Within DFT-r2SCAN, Ti3Ni2RhGa3 (P-62m) is found to have an electronic DOS at the Fermi energy of 0.45 per eV per atom.
PbRhPuO6 (P-31c) was studied in r2SCAN+U, where its absolute value of the nuclear quadrupole coupling constant of oxygen equals 4.44 MHz and its position of the highest-frequency peak in the oxygen NQR spectrum equals 1.25 MHz.
Within DFT-r2SCAN, Li5TcO5 (C2/m) is found to have a spacing between the uppermost valence band and the next one of like spin of 0.11 eV.
Within DFT-r2SCAN, CaNiIrGe2 (I-4m2) is found to have a μ0M of 0.066 T and a spin polarization ratio at the Fermi level of 20 %.
PtSe2O5 (C2/c) was studied in r2SCAN+rVV10 shifted to the HSE06 gap, where its calculated absorption edge offset above Eg equals 0.67 eV, its direct optical absorption onset E_onset at 10 μm⁻¹ equals 4.17 eV, its α_direct at λ = 589 nm equals 0.00 per μm and its ideal solar cell efficiency for a 0.5 μm thick absorber with direct absorption only equals 3.6 %.
Within DFT-r2SCAN, Hf2CuIn (P4/mmm) is found to have a width of the hyperbolic frequency range of 0.00 eV and an average imaginary part of the interband relative permittivity (800–2500 nm) of 46.
HgCdI2 (R3m) was studied in r2SCAN+rVV10, where its shortest Cd–I distance equals 2.99 Å and its shortest Hg–I distance equals 3.86 Å.
BaNi3Si2 (C2/m) was studied in DFT-r2SCAN, where its resistivity–mean free path product along the worst axis equals 36.9 ×10⁻¹⁶ Ω m².
Na2LiAlP2 (Cmce) was studied in DFT-r2SCAN, where its absolute value of the nuclear quadrupole coupling constant of aluminum equals 0.674 MHz and its position of the highest-frequency peak in the aluminum NQR spectrum equals 0.197 MHz.
Within DFT-r2SCAN, BaZn3ScGaO7 (P6_3mc) is found to have an energy separation ΔE to the next valence band of 0.00 eV.
Within DFT-r2SCAN, Sr6GaN5 (P6_3/mcm) is found to have a second-order elastic constant C11 of 124 GPa, a second-order elastic constant C12 of 49.6 GPa, a second-order elastic constant C13 of 29.5 GPa, a second-order elastic constant C33 of 134 GPa and a second-order elastic constant C44 of 19.7 GPa.
Within DFT-r2SCAN, V3MnPd12 (P4/mmm) (remark: metallic, and in good metals electrons carry most of the heat) is found to have a bulk modulus divided by modulus of rigidity of 2.38, a longitudinal elastic wave velocity (vl) of 5.11 km/s, a sound velocity vT (shear mode) of 2.65 km/s, an average speed of sound of 2.96 km/s, a θ_Debye of 361 K and a minimum lattice thermal conductivity κ_min of 0.97 W/mK.